Crystal  System  Theory  Remark  Result
the reaction Ti(NH2)Br3* → TiBr3* + NH2* on N/Ti-terminated TiN(100)  -  RPBE//rev-vdW-DF2  -  activation barrier from the adsorbed reactant 1.60 eV
the reaction MoO2Cl* → MoO2* + Cl* on Mo(321)  -  rev-vdW-DF2  this method missed its lab check  activation barrier from the adsorbed reactant 0.18 eV
SiF(CH3)3* → SiF(CH3)2* + CH3* on Ru(0001)  -  rev-vdW-DF2  this method missed its lab check  activation barrier from the adsorbed reactant 0.79 eV; energy of the transition state relative to the gas-phase reactant 0.33 eV
the reaction Cu(iPr-amd)* → Cu(CH3CH(CH2)NC(CH3)NCH(CH3)CH3)* + H* on Al-terminated θ-CuAl2(001) precovered with 6.6 CH3 per nm²  1.83 nm² cell, iPr-amd: N,N'-diisopropylacetamidinate  r2SCAN+rVV10//rev-vdW-DF2  the same calculation in rev-vdW-DF2 missed its lab check on clean surfaces' barriers; the surface itself rearranges; the layer rearranges into a higher form than its reference, and a lower one may exist  activation barrier from the adsorbed reactant 1.72 eV; energy of the transition state relative to the gas-phase reactant -1.88 eV; energy of the transition state less that on the clean surface, both relative to the gas 1.33 eV
formation of AlI* and acac* from Al(acac)I* on the Al/Ir-terminated (110) face of IrAl  acac: acetylacetonate  rev-vdW-DF2  this method missed its lab check; DFT didn't follow the whole path  activation barrier from the adsorbed reactant 1.41 eV
dissociation step SiH(a) → H(a) + Si(a) on a C54-type TiSi2(111) slab terminated by Si  -  r2SCAN+rVV10//rev-vdW-DF2  the same calculation in rev-vdW-DF2 missed its lab check  activation barrier from the adsorbed reactant 0.41 eV
Al(CH3O)Cl* dissociation to AlCl* + CH3O* on Al3Ta(110)-Al  -  optB88-vdW//rev-vdW-DF2  the same calculation in rev-vdW-DF2 missed its lab check; the saddle has no imaginary mode on a rigid slab  activation barrier from the adsorbed reactant 0.78 eV
the reaction cyclo[C(CH2CH3)(Si)CHCHCHCH]* → (EtCp)* + Si* on Ni-terminated δ-Ni2Si(100) (axes b < a < c)  -  r2SCAN+rVV10//rev-vdW-DF2  the same calculation in rev-vdW-DF2 missed its lab check  activation barrier from the adsorbed reactant 0.83 eV
reaction Co(acac)2* → Co(acac)* + acac* on Al/Co-terminated CoAl(110) precovered with 5.0 CH3 per nm²  1.6 nm² cell, acac: acetylacetonate  optB88-vdW//rev-vdW-DF2  the same calculation in rev-vdW-DF2 missed its lab check on clean surfaces' barriers; the layer rearranges into a higher form than its reference, and a lower one may exist; getting through the layer probably has a higher barrier; only an estimate, as no saddle converged  activation barrier from the adsorbed reactant 0.25 eV; energy of the transition state relative to the gas-phase reactant -1.10 eV
reaction Al(CH3CH(CH2)CH3)* → Al* + CH3CH(CH2)CH3* on Al/Sc-terminated Al3Sc(111)  -  r2SCAN+rVV10//rev-vdW-DF2  the same calculation in rev-vdW-DF2 missed its lab check  activation barrier from the adsorbed reactant 1.37 eV
the reaction cyclo[CCHCHCHCHCH]* → cyclo[CCCHCHCHCH]* + H* on Si-terminated Mo3Si(110)  -  rev-vdW-DF2  this method missed its lab check  activation barrier from the adsorbed reactant 0.78 eV
the reaction Ir(cyclo[CCHCHCHCH])(CO)2* → Ir(CO)2* + cyclo[CCHCHCHCH]* on Ir(111)  -  optB88-vdW//rev-vdW-DF2  the same calculation in rev-vdW-DF2 missed its lab check  activation barrier from the adsorbed reactant 0.74 eV
decomposition of adsorbed SiH2N(C(CH3)(NCH3))(CH3) to adsorbed SiHN(C(CH3)(NCH3))(CH3) and adsorbed H over the Ru/Si-terminated (110) surface of RuSi in the CsCl structure  -  RPBE//rev-vdW-DF2  -  activation barrier from the adsorbed reactant 0.49 eV
reaction W((CH3)3CN)* → W(CH3C(CH2)(CH3)N)* + H* on Si-terminated tetragonal WSi2(112)  -  optB88-vdW//rev-vdW-DF2  the same calculation in rev-vdW-DF2 missed its lab check  activation barrier from the adsorbed reactant 1.97 eV
SiH2N(CH3)2* dissociation to N(CH3)2* + SiH2* on NbSi2(10-12)-Si  -  optB88-vdW//rev-vdW-DF2  the same calculation in rev-vdW-DF2 missed its lab check; the barrier may be too low, as DFT didn't follow the whole path  activation barrier from the adsorbed reactant 0.50 eV
dissociation step *SiHCH3 → *CH3 + *SiH on the (100) facet of CoSi terminated by both Co and Si  -  rev-vdW-DF2  this method missed its lab check  activation barrier from the adsorbed reactant 0.99 eV
*CH3CH2OH → *CH3CHOH + *H over Ni(111)  -  RPBE//rev-vdW-DF2  -  activation barrier from the adsorbed reactant 0.88 eV; energy of the transition state relative to the gas-phase reactant 0.95 eV
*CFO → *CF + *O over Rh(211)  -  rev-vdW-DF2  this method missed its lab check  activation barrier from the adsorbed reactant 1.22 eV
Al(CH3CH(CH2)CH3)2(acac)* → Al(CH3CH(CH2)CH3)2* + acac* on the Al/Ni-terminated NiAl(110) surface  acac: acetylacetonate  rev-vdW-DF2  this method missed its lab check; only an estimate, as no saddle converged  activation barrier from the adsorbed reactant 1.05 eV; energy of the transition state relative to the gas-phase reactant -0.16 eV
SiH2Cl2* → SiH2Cl* + Cl* on Si-precovered Ni/Si-terminated NiSi(111) (2.6 Si/nm²)  1.16 nm² cell  RPBE//rev-vdW-DF2  the reactant is unbound in this method, so this means little  activation barrier from the adsorbed reactant 0.98 eV
*CH2C(CH)OH → *CH2C(CH)O + *H over Pt(111)  -  optB88-vdW//rev-vdW-DF2  the same calculation in rev-vdW-DF2 missed its lab check  activation barrier from the adsorbed reactant 0.84 eV
BH2OC(CH3)(CHC(CH3)(O))* → acac* + BH2* on Co(0001)  acac: acetylacetonate  rev-vdW-DF2  this method missed its lab check  activation barrier from the adsorbed reactant 0.86 eV; energy of the transition state relative to the gas-phase reactant -0.79 eV
*CH2N → *CH2 + *N over W(110)  -  RPBE//rev-vdW-DF2  -  activation barrier from the adsorbed reactant 0.99 eV
the reaction Ni(EtCp)2* → Ni(cyclo[C(CHCH3)CHCHCHCH])(EtCp)* + H* on Si-terminated NiSi2(111)  -  r2SCAN+rVV10//rev-vdW-DF2  the same calculation in rev-vdW-DF2 missed its lab check  activation barrier from the adsorbed reactant 0.68 eV; energy of the transition state relative to the gas-phase reactant -0.78 eV